Simulation summary

DFT (PBE) predicts that MgMn5S3Se3 in P3m1, No. 156 has a ΔHf of -0.60 eV/atom.

WC gives AgCd2InSe4 in Cm, No. 8 (remark: doubtful: it includes the strain energy of another functional's geometry) a ΔHf of -0.43 eV/atom.

DFT (PBEsol) gives Cs3TaO8 in I-42m, No. 121 a ΔHf of -1.51 eV/atom.

SevenNet-0 (machine-learned potential) gives PdPtS2 in P-3m1, No. 164 a ΔHf of -0.18 eV/atom.

PBE+D3(BJ) gives TlInTe5 in C2, No. 5 a ΔHf of -0.19 eV/atom.

SevenNet-0 (machine-learned potential) gives IrCoAl2 in Fm-3m a ΔHf of -0.81 eV/atom.

DFT (PBEsol) predicts that Mn2AlGa2 in Cmmm, No. 65 (remark: doubtful: it includes the strain energy of another functional's geometry) has a ΔHf of -0.02 eV/atom.

DFT (PBE) gives AuGaAl in F-43m, No. 216 a ΔHf of -0.35 eV/atom.